Task: estimate the DFT (r2SCAN) result for antimony-121 Mössbauer spectra of Au5Sb in Cmmm.
Answer: isomeric shift of Sb referred to InSb -3.70 mm/s, quadrupole coupling eQV_zz at the Sb site -2.26 mm/s, electric field gradient (EFG) Vzz at antimony nuclei 5.16 ×10²¹ V/m² and antimony electric field gradient (EFG) asymmetry parameter 0.02

Q: What does r2SCAN+rVV10 give for antimony-121 Mössbauer spectra of K3NpSb2Se6 in C2/m?
A: The isomeric shift of Sb referred to InSb is -8.36 mm/s, the quadrupole coupling eQV_zz at the Sb site is 0.97 mm/s, the electric field gradient (EFG) Vzz at antimony nuclei is -2.21 ×10²¹ V/m² and the antimony electric field gradient (EFG) asymmetry parameter is 0.00.